Relaxed structures from a DFT study of these cases:
- C on O's site with added H near the interface of amorphous Al2O3 on bixbyite In2O3(001)
- C on O's site near the interface of amorphous Al2O3 on bixbyite In2O3(001)

They can include metastable forms and reference structures, such as a clean host or a free molecule. Learned potentials proposed many of the starting structures, and made any amorphous part.

A periodic cell (Al44CIn48O137, charge +3, net moment 1 μB), relaxed in HSE06:
230
Lattice="10.1571 0 0 0 10.1571 0 0 0 26.5713" pbc="T T T"
O 6.493 4.066 0.124
O 1.964 4.505 0.311
O 3.883 9.5 0.355
In 2.684 7.808 0.98
In 7.881 2.723 1.113
In 0.091 4.974 1.11
In 0.217 9.863 1.087
In 5.303 0.588 1.246
In 7.628 7.779 1.168
In 2.722 2.794 1.27
In 5.366 5.456 1.283
O 9.314 1.27 2.084
O 1.206 6.457 2.142
O 6.323 9.115 2.128
O 4.214 4.054 2.236
O 4.014 6.808 2.337
O 1.72 9.192 2.413
O 3.679 1.349 2.55
O 8.746 4.15 2.479
O 6.806 6.364 2.529
O 9.085 8.692 2.479
O 6.51 1.756 2.611
O 1.381 3.648 2.701
In 7.826 0.147 3.315
In 2.663 5.26 3.31
In 0.484 7.774 3.645
In 9.983 2.686 3.675
In 5.525 7.782 3.66
In 4.928 2.689 3.756
In 2.672 0.168 3.985
In 7.797 5.235 4.053
O 1.352 1.705 4.825
O 6.447 3.693 4.818
O 9.113 6.814 4.792
O 4.011 8.739 4.752
O 6.794 9.207 4.845
O 8.75 1.282 4.855
O 3.664 4.149 4.903
O 1.734 6.365 4.873
O 6.322 6.45 5.226
O 1.261 9.117 5.198
O 4.105 1.348 5.272
O 9.207 4.04 5.252
In 0.156 0.498 6.188
In 2.688 2.714 6.194
In 7.78 2.701 6.196
In 5.221 4.911 6.208
In 0.164 5.591 6.188
In 2.675 7.785 6.185
In 7.756 7.785 6.175
In 5.23 9.972 6.178
O 9.186 9.123 7.147
O 6.341 1.363 7.166
O 1.269 4.057 7.191
O 4.1 6.445 7.183
O 6.792 4.121 7.538
O 8.737 6.368 7.536
O 3.646 9.204 7.535
O 1.713 1.292 7.567
O 9.109 1.725 7.618
O 1.343 6.823 7.629
O 6.41 8.755 7.604
O 4.018 3.672 7.663
In 7.754 0.164 8.337
In 2.683 5.255 8.377
In 0.489 2.71 8.7
In 5.571 2.7 8.71
In 4.864 7.796 8.698
In 9.948 7.788 8.7
In 7.778 5.236 9.034
In 2.669 0.163 9.058
O 9.122 3.667 9.837
O 6.413 6.816 9.807
O 6.796 1.266 9.922
O 4.031 1.723 9.909
O 3.63 6.378 9.945
O 1.316 8.761 9.872
O 8.697 9.205 9.883
O 1.72 4.155 9.962
O 1.242 1.376 10.326
O 6.365 4.045 10.272
O 9.194 6.446 10.31
O 4.073 9.154 10.307
In 5.235 0.512 11.241
In 2.682 2.701 11.229
In 7.771 2.692 11.211
In 0.142 4.908 11.224
In 5.25 5.593 11.182
In 2.678 7.826 11.245
In 7.711 7.776 11.209
In 0.06 10.011 11.197
O 4.169 4.02 12.18
O 6.24 9.1 12.244
O 9.154 1.349 12.357
O 1.273 6.425 12.367
O 6.421 1.782 12.643
O 8.755 4.103 12.552
O 6.775 6.3 12.582
O 4.041 6.855 12.635
O 9.024 8.776 12.558
O 1.575 9.235 12.621
O 1.394 3.655 12.704
O 3.625 1.39 12.801
In 2.776 5.241 13.246
In 7.648 0.09 13.4
In 9.974 2.755 13.747
In 0.369 7.841 13.695
In 4.927 2.769 13.787
In 5.605 7.623 13.854
In 2.573 0.202 14.082
In 7.848 5.205 14.075
O 9.042 6.765 14.634
O 3.808 4.536 14.862
O 7.024 8.84 14.879
O 1.035 1.423 15.007
C 3.273 8.486 15.046
O 6.546 3.55 15.079
O 8.473 1.244 15.168
O 2.25 7.548 15.206
O 5.602 1.124 15.257
O 9.248 3.98 15.281
O 6.267 6.214 15.377
O 9.848 9.045 15.53
Al 8.364 8.022 15.653
Al 7.028 1.98 15.804
Al 9.921 0.556 15.911
O 3.963 8.653 16.151
O 1.608 3.798 16.272
Al 6.043 4.768 16.295
Al 4.662 0.145 16.378
O 3.269 1.166 16.422
Al 3.17 4.618 16.48
Al 0.004 4.581 16.62
Al 1.841 2.055 16.771
Al 1.739 7.15 16.917
O 0.279 6.246 16.96
O 4.694 3.937 17.163
O 7.496 4.914 17.385
O 8.28 7.855 17.428
O 0.449 1.105 17.486
O 7.2 2.056 17.566
O 2.916 5.991 17.6
O 5.69 9.815 17.692
O 1.258 8.412 18.067
O 9.727 3.857 18.25
Al 7.752 6.404 18.317
O 2.384 2.854 18.424
Al 7.946 3.468 18.405
Al 4.139 3.137 18.644
Al 9.713 8.082 18.566
Al 6.479 0.823 18.826
Al 5.635 8.381 18.853
O 3.946 8.023 19.02
O 6.214 6.688 19.078
Al 0.6 0.749 19.268
O 4.903 1.713 19.373
Al 1.024 3.629 19.363
Al 2.417 8.731 19.447
Al 3.227 6.181 19.485
O 9.55 9.584 19.548
O 8.968 6.803 19.587
O 2.271 0.282 19.742
O 6.844 3.913 19.678
O 4.246 4.559 19.672
O 6.648 9.43 19.831
O 7.665 1.463 20.051
O 0.23 2.241 20.17
O 1.826 4.943 20.181
O 1.966 7.319 20.346
Al 5.921 5.373 20.507
Al 3.933 1.011 20.839
Al 8.149 9.87 20.783
Al 6.511 2.627 20.973
O 4.341 6.38 21.1
Al 3.733 4.192 21.449
Al 8.587 6.771 21.372
O 3.094 2.479 21.5
Al 9.299 2.311 21.648
O 7.243 5.735 21.652
Al 1.635 6.157 21.724
O 3.693 9.531 21.741
O 5.541 1.283 21.758
O 5.463 3.996 21.776
O 7.931 8.381 21.854
O 9.181 0.571 22.033
O 7.792 3.032 22.098
O 10.046 6.092 22.097
Al 4.008 7.746 22.215
O 0.18 3.413 22.55
O 2.516 4.693 22.616
O 1.497 0.999 22.947
Al 1.849 2.872 22.856
O 2.433 7.355 22.881
Al 6.922 4.286 23.112
Al 2.929 0.013 23.224
Al 0.021 0.098 23.44
Al 6.945 8.333 23.398
Al 5.734 1.225 23.516
Al 9.975 4.944 23.503
O 5.224 7.804 23.487
O 0.126 8.588 23.961
O 6.923 10.072 23.985
O 4.107 0.946 24.116
O 6.151 2.792 24.15
O 8.41 4.714 24.178
O 6.124 5.47 24.15
O 7.96 7.413 24.461
O 1.685 3.194 24.614
O 0.908 5.873 24.585
Al 1.77 7.724 24.583
O 2.505 9.373 24.67
O 9.513 1.097 24.789
Al 4.833 6.38 24.933
Al 2.355 4.906 25.237
O 4.128 4.614 25.306
Al 7.477 5.838 25.296
Al 7.948 0.396 25.396
Al 9.455 7.818 25.426
O 3.146 6.83 25.484
Al 0.497 2.289 25.604
Al 5.281 3.293 25.603
Al 3.235 0.502 25.774
O 6.029 6.75 26.304
O 0.894 8.099 26.33
O 8.627 9.195 26.326
O 4.229 2.03 26.435
O 1.607 1.198 26.54
O 6.938 1.229 26.498
O 9.596 3.269 26.552
O 8.802 6.379 26.555

A periodic cell (Al44CIn48O137, charge +2), relaxed in HSE06:
230
Lattice="10.1571 0 0 0 10.1571 0 0 0 26.5713" pbc="T T T"
O 6.471 4.03 0.133
O 1.953 4.492 0.289
O 3.873 9.482 0.357
In 2.672 7.79 0.973
In 7.87 2.701 1.111
In 0.083 4.955 1.099
In 0.206 9.846 1.08
In 5.292 0.573 1.244
In 7.618 7.762 1.155
In 2.711 2.784 1.258
In 5.357 5.438 1.274
O 9.304 1.253 2.084
O 1.194 6.441 2.135
O 6.315 9.1 2.122
O 4.199 4.043 2.231
O 4.004 6.794 2.328
O 1.708 9.178 2.408
O 3.664 1.339 2.544
O 8.733 4.137 2.475
O 6.794 6.351 2.52
O 9.074 8.676 2.471
O 6.497 1.74 2.61
O 1.365 3.637 2.687
In 7.817 0.134 3.316
In 2.649 5.249 3.308
In 0.473 7.763 3.643
In 9.969 2.679 3.676
In 5.513 7.772 3.657
In 4.914 2.681 3.754
In 2.657 0.161 3.983
In 7.785 5.228 4.051
O 3.997 8.735 4.741
O 1.339 1.7 4.821
O 6.434 3.685 4.816
O 9.097 6.811 4.791
O 6.779 9.2 4.841
O 8.736 1.279 4.855
O 3.65 4.14 4.895
O 1.718 6.36 4.866
O 9.193 4.037 5.249
O 6.313 6.443 5.218
O 1.242 9.115 5.192
O 4.091 1.342 5.267
In 0.141 0.497 6.197
In 2.674 2.709 6.199
In 7.766 2.7 6.207
In 5.208 4.907 6.209
In 0.144 5.593 6.196
In 2.658 7.785 6.186
In 7.741 7.784 6.182
In 5.216 9.971 6.182
O 6.327 1.364 7.171
O 1.253 4.054 7.184
O 4.086 6.448 7.155
O 9.165 9.126 7.152
O 6.781 4.127 7.543
O 8.716 6.367 7.539
O 3.629 9.208 7.522
O 1.698 1.294 7.563
O 9.097 1.728 7.622
O 1.317 6.824 7.621
O 6.394 8.755 7.601
O 4.009 3.672 7.652
In 7.735 0.169 8.359
In 2.667 5.254 8.37
In 0.474 2.716 8.716
In 5.56 2.712 8.73
In 4.848 7.795 8.7
In 9.921 7.79 8.718
In 2.659 0.171 9.061
In 7.756 5.248 9.058
O 6.399 6.831 9.82
O 6.784 1.289 9.932
O 4.016 1.734 9.899
O 9.103 3.671 9.854
O 3.62 6.384 9.893
O 1.296 8.773 9.851
O 8.676 9.213 9.898
O 1.698 4.159 9.954
O 1.23 1.384 10.321
O 6.353 4.064 10.287
O 9.161 6.452 10.318
O 4.061 9.165 10.289
In 2.668 2.715 11.241
In 7.757 2.708 11.248
In 0.122 4.915 11.241
In 5.236 5.618 11.211
In 2.657 7.819 11.213
In 0.049 10.026 11.213
In 5.213 0.527 11.26
In 7.675 7.791 11.261
O 4.154 4.023 12.175
O 1.244 6.434 12.335
O 6.226 9.133 12.253
O 9.155 1.376 12.382
O 4.004 6.833 12.544
O 8.729 4.132 12.587
O 6.73 6.362 12.64
O 9.038 8.781 12.571
O 1.587 9.248 12.588
O 6.413 1.798 12.667
O 1.37 3.678 12.706
O 3.624 1.407 12.768
In 2.76 5.27 13.247
In 7.647 0.093 13.408
In 0.418 7.859 13.703
In 4.913 2.781 13.803
In 9.96 2.808 13.805
In 5.458 7.676 13.977
In 2.636 0.156 14.069
In 7.848 5.281 14.102
O 9.119 6.783 14.688
O 3.822 4.53 14.838
O 7.075 8.852 14.884
O 1.083 1.487 15.032
C 3.467 8.411 15.01
O 6.563 3.512 15.1
O 2.342 7.47 15.051
O 8.493 1.287 15.178
O 5.554 1.074 15.291
O 9.318 4.117 15.324
O 6.287 6.193 15.405
O 9.907 9.087 15.537
Al 8.416 8.066 15.655
Al 6.994 1.927 15.818
Al 9.957 0.603 15.91
O 1.638 3.915 16.317
Al 6.084 4.74 16.306
Al 4.557 0.131 16.441
O 3.697 8.664 16.355
Al 3.222 4.69 16.466
O 3.311 1.3 16.596
Al 0.07 4.768 16.665
Al 1.833 2.141 16.781
Al 2.012 7.374 16.869
O 0.441 6.448 17.11
O 4.713 3.95 17.154
O 7.517 4.92 17.401
O 8.315 7.832 17.412
O 0.45 1.162 17.487
O 7.226 2.047 17.576
O 3.03 6.066 17.59
O 5.673 9.808 17.697
O 1.386 8.543 18.066
O 9.762 3.952 18.264
Al 7.746 6.422 18.316
Al 7.989 3.479 18.392
Al 9.877 7.916 18.447
O 2.371 2.889 18.457
Al 4.134 3.114 18.605
Al 6.505 0.812 18.82
Al 5.654 8.381 18.853
O 6.214 6.681 19.089
O 3.982 8.042 19.122
Al 0.618 0.712 19.235
O 4.934 1.726 19.385
Al 1.027 3.632 19.384
Al 3.254 6.187 19.473
Al 2.447 8.76 19.509
O 9.617 9.497 19.505
O 4.273 4.545 19.644
O 8.997 6.753 19.558
O 6.88 3.885 19.678
O 2.308 0.32 19.788
O 6.701 9.41 19.802
O 7.696 1.432 20.062
O 0.215 2.219 20.135
O 1.873 4.925 20.217
O 1.943 7.306 20.321
Al 5.929 5.325 20.484
Al 8.223 9.807 20.722
Al 3.903 1.015 20.82
Al 6.494 2.589 20.952
O 4.312 6.325 21.12
Al 8.598 6.734 21.329
Al 3.712 4.212 21.425
O 3.084 2.487 21.5
Al 9.27 2.271 21.597
O 7.245 5.708 21.64
Al 1.64 6.147 21.712
O 3.685 9.504 21.739
O 5.516 1.257 21.752
O 5.453 3.971 21.761
O 7.953 8.343 21.829
O 9.208 0.53 22.004
O 7.77 2.984 22.101
O 10.051 6.067 22.081
Al 4.009 7.725 22.205
O 0.164 3.381 22.51
O 2.509 4.682 22.645
Al 1.837 2.86 22.837
O 2.429 7.346 22.87
O 1.507 0.983 22.956
Al 6.914 4.259 23.089
Al 2.935 10.149 23.221
Al 0.025 0.082 23.424
Al 6.959 8.311 23.362
Al 5.734 1.203 23.499
Al 9.976 4.914 23.477
O 5.236 7.779 23.468
O 0.128 8.574 23.957
O 6.926 10.048 23.967
O 4.115 0.916 24.122
O 6.144 2.766 24.149
O 6.122 5.44 24.143
O 8.41 4.692 24.16
O 7.96 7.398 24.448
O 1.651 3.185 24.598
O 0.89 5.865 24.577
Al 1.766 7.706 24.569
O 2.506 9.351 24.668
O 9.504 1.074 24.776
Al 4.831 6.354 24.919
Al 2.344 4.888 25.207
O 4.119 4.592 25.299
Al 7.482 5.825 25.269
Al 7.941 0.37 25.382
Al 9.456 7.795 25.413
O 3.143 6.81 25.466
Al 0.481 2.269 25.591
Al 5.27 3.271 25.594
Al 3.23 0.481 25.768
O 6.026 6.726 26.292
O 0.89 8.082 26.326
O 8.625 9.172 26.317
O 4.217 2.011 26.432
O 1.597 1.182 26.53
O 6.936 1.196 26.496
O 9.584 3.244 26.55
O 8.795 6.359 26.544

A periodic cell (Al44CIn48O137, charge +2), relaxed in HSE06:
230
Lattice="10.1571 0 0 0 10.1571 0 0 0 26.5713" pbc="T T T"
O 6.468 4.047 0.133
O 1.941 4.495 0.296
O 3.863 9.488 0.359
In 2.663 7.796 0.978
In 7.862 2.71 1.119
In 0.075 4.962 1.109
In 0.199 9.851 1.089
In 7.61 7.77 1.169
In 5.283 0.579 1.252
In 2.705 2.791 1.266
In 5.349 5.448 1.284
O 9.299 1.26 2.089
O 1.19 6.447 2.141
O 6.307 9.107 2.132
O 4.195 4.047 2.236
O 3.998 6.802 2.336
O 1.705 9.185 2.415
O 8.73 4.142 2.481
O 6.79 6.356 2.529
O 9.07 8.683 2.48
O 3.66 1.345 2.552
O 6.493 1.746 2.617
O 1.363 3.643 2.696
In 7.814 0.14 3.324
In 2.648 5.254 3.317
In 9.97 2.68 3.683
In 0.474 7.769 3.651
In 5.514 7.776 3.668
In 4.913 2.686 3.762
In 2.661 0.163 3.992
In 7.787 5.232 4.058
O 1.343 1.703 4.83
O 6.438 3.687 4.821
O 9.102 6.812 4.792
O 4.001 8.74 4.752
O 6.783 9.201 4.849
O 8.741 1.279 4.861
O 3.653 4.143 4.9
O 1.722 6.366 4.873
O 6.318 6.446 5.225
O 1.251 9.117 5.201
O 4.097 1.344 5.275
O 9.197 4.038 5.252
In 0.151 0.5 6.205
In 2.681 2.71 6.207
In 7.774 2.7 6.212
In 5.215 4.908 6.215
In 0.152 5.591 6.2
In 2.668 7.788 6.195
In 7.75 7.785 6.188
In 5.224 9.974 6.194
O 6.34 1.364 7.177
O 1.261 4.053 7.189
O 4.096 6.45 7.161
O 9.18 9.124 7.154
O 6.791 4.125 7.544
O 8.729 6.367 7.535
O 3.643 9.21 7.539
O 1.712 1.29 7.578
O 9.111 1.728 7.626
O 1.333 6.825 7.627
O 6.41 8.758 7.611
O 4.02 3.673 7.655
In 7.756 0.167 8.366
In 2.678 5.253 8.373
In 0.493 2.703 8.73
In 5.571 2.708 8.732
In 4.864 7.796 8.709
In 9.948 7.792 8.717
In 2.681 0.178 9.084
In 7.768 5.242 9.054
O 6.412 6.819 9.819
O 6.804 1.282 9.933
O 4.035 1.742 9.911
O 9.118 3.662 9.854
O 1.713 4.144 9.948
O 3.636 6.385 9.895
O 1.326 8.77 9.873
O 8.72 9.215 9.9
O 6.362 4.052 10.288
O 9.183 6.435 10.29
O 4.082 9.164 10.311
O 1.259 1.378 10.356
In 7.776 2.701 11.242
In 0.147 4.906 11.237
In 5.224 5.6 11.202
In 2.68 7.807 11.233
In 7.737 7.773 11.226
In 0.102 9.99 11.248
In 5.238 0.528 11.263
In 2.692 2.747 11.263
O 4.135 4.066 12.199
O 6.306 9.124 12.204
O 1.259 6.435 12.252
O 9.188 1.351 12.38
O 8.756 4.108 12.584
O 6.785 6.309 12.592
O 4.03 6.841 12.58
O 9.095 8.729 12.584
O 6.439 1.794 12.669
O 1.39 3.696 12.743
O 1.623 9.207 12.674
O 3.648 1.414 12.761
In 7.708 0.082 13.388
In 2.72 5.361 13.381
In 4.925 2.815 13.777
In 9.993 2.778 13.791
In 5.629 7.641 13.84
In 0.439 7.739 13.759
In 2.624 0.206 14.073
In 7.84 5.217 14.107
O 9.034 6.746 14.713
O 3.831 4.434 14.853
C 3.996 8.769 14.889
O 7.098 8.887 14.868
O 1.094 1.426 15.044
O 6.578 3.567 15.085
O 1.93 6.83 15.082
O 8.524 1.262 15.179
O 5.604 1.191 15.295
O 9.256 3.996 15.333
O 6.253 6.212 15.395
O 9.901 9.025 15.581
Al 8.38 8.049 15.675
Al 7.072 2.002 15.799
Al 9.961 0.544 15.925
O 4.104 8.715 16.128
O 1.573 3.857 16.341
Al 6.032 4.765 16.3
Al 3.154 4.676 16.436
Al 4.67 0.303 16.462
O 3.285 1.263 16.607
Al 10.107 4.618 16.705
Al 1.814 2.108 16.822
Al 1.63 7.045 16.797
O 4.669 3.977 17.172
O 0.122 6.273 17.27
O 7.485 4.898 17.403
O 8.224 7.875 17.444
O 0.439 1.117 17.504
O 7.203 2.052 17.574
O 2.871 6.005 17.597
O 5.69 9.842 17.714
O 1.305 8.403 17.939
O 9.7 3.825 18.31
Al 7.732 6.403 18.311
Al 7.925 3.459 18.43
O 2.346 2.859 18.485
Al 9.778 7.93 18.492
Al 4.106 3.133 18.622
Al 6.497 0.827 18.844
Al 5.654 8.378 18.842
O 3.964 8.02 18.999
O 6.198 6.674 19.091
Al 0.596 0.704 19.265
Al 2.408 8.707 19.339
O 4.908 1.731 19.385
Al 0.998 3.603 19.413
Al 3.214 6.181 19.449
O 9.594 9.492 19.527
O 8.927 6.772 19.601
O 2.283 0.248 19.723
O 6.816 3.898 19.694
O 4.223 4.557 19.663
O 6.666 9.422 19.83
O 7.683 1.458 20.067
O 0.226 2.186 20.192
O 1.817 4.92 20.223
O 1.93 7.313 20.276
Al 5.888 5.357 20.503
Al 3.895 0.996 20.819
Al 8.188 9.808 20.752
Al 6.465 2.611 20.973
O 4.302 6.377 21.093
Al 3.68 4.19 21.431
Al 8.557 6.741 21.363
O 3.056 2.466 21.495
Al 9.247 2.273 21.625
O 7.208 5.711 21.667
Al 1.611 6.159 21.689
O 5.504 1.27 21.758
O 5.416 3.986 21.779
O 3.683 9.527 21.755
O 7.916 8.351 21.857
O 9.167 0.531 22.029
O 7.749 3.003 22.108
O 10.027 6.08 22.089
Al 3.983 7.746 22.203
O 0.139 3.389 22.528
O 2.487 4.683 22.638
Al 1.811 2.86 22.843
O 2.397 7.354 22.853
O 1.477 0.987 22.96
Al 6.895 4.278 23.101
Al 2.914 0.009 23.226
Al 0.002 0.082 23.439
Al 6.924 8.318 23.389
Al 5.711 1.214 23.51
Al 9.96 4.927 23.486
O 5.202 7.782 23.481
O 0.107 8.575 23.966
O 6.896 10.056 23.986
O 4.088 0.938 24.128
O 6.129 2.776 24.156
O 8.393 4.706 24.17
O 6.105 5.45 24.16
O 7.936 7.406 24.466
O 1.64 3.189 24.604
O 0.877 5.871 24.584
Al 1.748 7.71 24.565
O 2.491 9.356 24.667
O 9.487 1.08 24.788
Al 4.812 6.366 24.927
Al 2.329 4.894 25.216
O 4.104 4.6 25.309
Al 7.462 5.828 25.289
Al 7.923 0.378 25.394
Al 9.439 7.801 25.426
O 3.123 6.817 25.465
Al 0.469 2.276 25.6
Al 5.259 3.282 25.603
Al 3.216 0.488 25.773
O 6.006 6.739 26.303
O 0.876 8.091 26.334
O 8.609 9.18 26.327
O 4.209 2.019 26.441
O 1.587 1.188 26.535
O 6.923 1.21 26.507
O 9.573 3.253 26.555
O 8.782 6.366 26.556

A periodic cell (Al44CIn48O137, charge +1, net moment 1 μB), relaxed in HSE06:
230
Lattice="10.1571 0 0 0 10.1571 0 0 0 26.5713" pbc="T T T"
O 6.444 4.009 0.138
O 1.925 4.474 0.281
O 3.851 9.469 0.363
In 2.651 7.771 0.963
In 7.851 2.688 1.114
In 0.062 4.945 1.09
In 0.187 9.825 1.078
In 7.594 7.748 1.154
In 5.27 0.564 1.25
In 2.694 2.776 1.255
In 5.335 5.43 1.27
O 9.293 1.24 2.091
O 1.175 6.427 2.142
O 6.299 9.092 2.13
O 4.18 4.036 2.233
O 3.987 6.79 2.334
O 1.695 9.169 2.415
O 8.721 4.129 2.478
O 6.776 6.34 2.523
O 9.057 8.662 2.474
O 3.652 1.337 2.553
O 6.482 1.733 2.62
O 1.357 3.629 2.692
In 7.81 0.13 3.323
In 2.635 5.246 3.317
In 0.471 7.763 3.65
In 9.961 2.675 3.682
In 5.504 7.77 3.667
In 4.908 2.686 3.761
In 2.651 0.161 3.993
In 7.785 5.233 4.057
O 1.34 1.709 4.834
O 6.433 3.692 4.824
O 9.097 6.817 4.799
O 3.998 8.743 4.755
O 8.734 1.282 4.862
O 3.652 4.15 4.901
O 1.721 6.372 4.879
O 6.778 9.203 4.85
O 6.316 6.453 5.226
O 1.243 9.122 5.204
O 4.092 1.351 5.276
O 9.196 4.047 5.254
In 0.15 0.511 6.214
In 2.681 2.724 6.215
In 7.772 2.714 6.221
In 5.212 4.92 6.222
In 0.148 5.604 6.216
In 2.664 7.8 6.208
In 7.75 7.797 6.198
In 5.225 9.988 6.201
O 6.339 1.383 7.184
O 1.268 4.073 7.192
O 4.099 6.469 7.179
O 9.178 9.14 7.167
O 8.727 6.389 7.547
O 3.642 9.227 7.543
O 1.714 1.307 7.58
O 9.115 1.747 7.629
O 6.796 4.153 7.553
O 1.33 6.843 7.643
O 6.41 8.776 7.614
O 4.024 3.695 7.658
In 7.756 0.189 8.384
In 2.689 5.28 8.399
In 0.498 2.726 8.738
In 4.867 7.824 8.733
In 9.944 7.817 8.75
In 5.583 2.751 8.755
In 2.69 0.206 9.095
In 7.756 5.287 9.081
O 9.126 3.699 9.85
O 6.817 1.33 9.936
O 4.043 1.777 9.905
O 1.716 4.167 9.944
O 3.652 6.419 9.932
O 6.415 6.877 9.857
O 1.335 8.803 9.883
O 8.717 9.247 9.921
O 6.367 4.114 10.309
O 9.166 6.471 10.311
O 4.098 9.204 10.315
O 1.271 1.406 10.357
In 0.152 4.938 11.243
In 5.252 0.577 11.282
In 2.707 2.783 11.27
In 7.799 2.756 11.255
In 5.244 5.682 11.284
In 7.721 7.818 11.294
In 2.703 7.85 11.263
In 0.116 10.023 11.267
O 4.136 4.123 12.189
O 1.275 6.47 12.202
O 6.298 9.196 12.267
O 9.222 1.403 12.395
O 8.771 4.162 12.597
O 9.117 8.773 12.595
O 3.685 1.443 12.738
O 6.469 1.868 12.655
O 1.401 3.72 12.733
O 6.754 6.409 12.669
O 4.033 6.944 12.682
O 1.643 9.22 12.693
In 7.735 0.148 13.404
In 2.711 5.392 13.404
In 10.028 2.833 13.836
In 4.954 2.872 13.777
In 0.456 7.72 13.756
In 5.556 7.801 14.046
In 2.703 0.191 14.063
In 7.838 5.279 14.123
O 9.016 6.807 14.704
O 3.88 4.444 14.831
O 7.171 8.988 14.911
O 1.772 6.515 15.044
O 1.22 1.455 15.096
O 6.642 3.656 15.079
O 5.694 1.294 15.219
O 8.625 1.343 15.178
O 9.325 4.092 15.343
C 3.931 8.913 15.264
O 6.229 6.299 15.456
O 9.982 9.053 15.559
Al 8.437 8.11 15.693
Al 7.149 2.084 15.778
Al 10.053 0.571 15.923
O 3.265 8.26 16.161
Al 4.702 0.342 16.291
Al 6.038 4.822 16.313
O 1.636 3.854 16.364
Al 3.179 4.729 16.406
Al 0.068 4.726 16.694
Al 1.823 7.198 16.73
O 3.555 1.536 16.88
Al 1.898 2.122 16.864
O 4.693 4.036 17.156
O 0.24 6.382 17.277
O 7.501 4.924 17.39
O 8.262 7.882 17.441
O 0.513 1.103 17.508
O 7.239 2.055 17.553
O 2.889 6 17.613
O 5.632 9.803 17.611
O 1.331 8.459 17.991
O 9.726 3.885 18.285
Al 7.727 6.426 18.297
Al 7.957 3.49 18.392
O 2.299 2.836 18.549
Al 4.081 2.991 18.472
Al 9.853 7.855 18.466
Al 6.488 0.786 18.774
Al 5.629 8.354 18.77
O 3.967 8.006 19.046
O 6.178 6.65 19.052
Al 0.616 0.67 19.262
O 4.954 1.71 19.406
Al 0.968 3.589 19.42
Al 3.213 6.119 19.428
Al 2.415 8.686 19.382
O 9.613 9.459 19.531
O 4.213 4.457 19.608
O 8.926 6.739 19.587
O 6.853 3.865 19.677
O 6.682 9.375 19.726
O 2.306 0.238 19.767
O 7.662 1.389 20.053
O 0.18 2.16 20.17
O 1.821 4.875 20.254
O 1.93 7.27 20.288
Al 5.866 5.282 20.448
Al 8.182 9.774 20.697
Al 3.879 0.957 20.801
Al 6.427 2.545 20.916
O 4.278 6.294 21.073
Al 8.53 6.703 21.335
Al 3.645 4.138 21.369
O 3.039 2.411 21.509
Al 9.207 2.228 21.599
O 7.176 5.673 21.643
O 5.392 3.928 21.744
Al 1.602 6.115 21.683
O 5.485 1.206 21.756
O 7.88 8.319 21.824
O 3.672 9.47 21.76
O 9.145 0.49 22.021
O 7.708 2.949 22.083
O 10.007 6.045 22.076
Al 3.968 7.686 22.168
O 0.113 3.337 22.521
O 2.48 4.63 22.644
Al 1.797 2.82 22.831
O 2.394 7.301 22.857
O 1.463 0.942 22.97
Al 6.86 4.241 23.051
Al 2.907 10.122 23.219
Al 10.138 0.048 23.421
Al 6.905 8.286 23.359
Al 5.694 1.179 23.496
Al 9.938 4.886 23.461
O 5.186 7.729 23.46
O 0.097 8.541 23.96
O 6.873 10.016 23.987
O 4.076 0.896 24.133
O 8.371 4.67 24.144
O 6.083 5.401 24.148
O 6.112 2.736 24.153
O 7.92 7.377 24.445
O 1.622 3.146 24.6
O 0.854 5.832 24.574
Al 1.738 7.674 24.553
O 2.482 9.317 24.669
O 9.468 1.039 24.786
Al 4.795 6.336 24.902
Al 2.308 4.848 25.186
O 4.084 4.571 25.305
Al 7.449 5.797 25.254
Al 7.901 0.342 25.385
Al 9.423 7.768 25.409
O 3.11 6.79 25.466
Al 0.449 2.237 25.589
Al 5.243 3.258 25.588
Al 3.203 0.457 25.763
O 5.993 6.71 26.285
O 0.856 8.06 26.334
O 8.591 9.143 26.318
O 4.195 1.995 26.439
O 1.57 1.157 26.533
O 6.92 1.172 26.517
O 8.764 6.334 26.54
O 9.562 3.222 26.552
